r2SCAN gives Fe₂Ni₃Al (C2/m) a net magnetic moment μ of 1.17 μB per atom.

r2SCAN predicts that LaTa₂N₄ (Cmcm) has a net magnetic moment μ of 0.00 μB per atom.

r2SCAN predicts that FeB2 (Pmmn) has a net magnetic moment μ of 0.00 μB per atom.

r2SCAN predicts that Ti3Ge2N2 (P-3m1) has a net magnetic moment μ of 0.00 μB per atom.

r2SCAN gives Sc₂HfTiIr₄ (P4/mmm) a net magnetic moment μ of 0.00 μB per atom.

r2SCAN predicts that CsSc₃Zr₂N₆ (P6₃/mmc) has a net magnetic moment μ of 0.00 μB per atom.

r2SCAN predicts that Zr₆Si₁₁ (Amm2) has a net magnetic moment μ of 0.00 μB per atom.

r2SCAN gives LaYTeO₆ (P321) a net magnetic moment μ of 0.00 μB per atom.

r2SCAN+U predicts that Cu3Mg16O19 (P1) (remark: the magnetic order is undecided) has a net magnetic moment μ of 0.08 μB per atom.

r2SCAN gives Y₄In₂Se₇ (P2₁/m) a net magnetic moment μ of 0.00 μB per atom.

r2SCAN gives ScSbO₃ (Pnma) a net magnetic moment μ of 0.00 μB per atom.

HSE06 predicts that CsTaW₃O₁₂ (R3̄) has a net magnetic moment μ of 0.00 μB per atom.